Simulation summary

According to r2SCAN, the (110) surface of ZnTiN2 in I-42d (ending in ZnTiN2 over ZnTiN2) has a surface formation energy of 1.83 J/m2.
At the r2SCAN level, the (010) facet of KBiO2 in #15 (K-terminated, with Bi beneath) shows a surface formation energy of 0.20 J/m2.
At the r2SCAN level, the (110) surface of Heusler Ru2TiSn in Fm-3m (ending in Ru2TiSn over Ru2TiSn) shows a surface formation energy of 2.21 J/m2.
At the r2SCAN level, the (001) facet of Nb2VC2 in #12 (V-terminated, with NbC beneath) shows a surface formation energy of 2.74 J/m2.
At the r2SCAN level, the (100) facet of SrNiGe3 in #107 (SrNiGe3-terminated, with SrNiGe3 beneath) shows a surface formation energy of 0.80 J/m2.
According to r2SCAN, the (110) surface of Ba2SmReO6 in Fm-3m (ending in 2 O over Ba2SmReO2) has a surface formation energy of 1.16 J/m2.
At the r2SCAN level, the (001) facet of Gd5Au2Sb in #140 (terminated by a half-occupied layer of Sb, with 2 Gd beneath) shows a surface formation energy of 0.83 J/m2.
At the r2SCAN+rVV10 level, the (0001) surface of Bi2In2Se5 in P-3m1 (ending in Se over Bi) shows a surface formation energy of 0.15 J/m2.